Simulation summary

Task: estimate the DFT (r2SCAN) result for orthorhombic Sr3AgSn2 (No. 62).
Answer: Ag 4d electron count per atom (filled states) 9.9, occupied Ag 4d band center relative to the Fermi level -4.75 eV, Sn 5s electron count per atom (filled states) 1.7, occupied Sn 5s band center relative to the Fermi level -6.71 eV, Sn 5p electron count per atom (filled states) 4.0 and occupied Sn 5p band center relative to the Fermi level -1.05 eV

Q: What does r2SCAN+rVV10 give for triclinic C6H18CoHgN4S5Sb2 (No. 2)?
A: The C 2p electron count per atom (filled states) is 2.9, the carbon 2p band centre (filled states only, valence band top at zero) is -6.33 eV, the S 3p electron count per atom (filled states) is 4.8 and the sulfur 3p band centre (filled states only, valence band top at zero) is -2.16 eV.